1. Mo6PtAg (Pm-3), neutral Ag-on-Pt antisite, 32-atom cell, from the pure elements: r2SCAN formation enthalpy 2.17 eV
2. YNb2Pd9 (P4/mmm), neutral Nb-on-Pd antisite (site 3 of 4), 24-atom cell, from the pure elements: HSE06 (remark: doubtful: it includes the strain energy of another functional's geometry) formation enthalpy -0.07 eV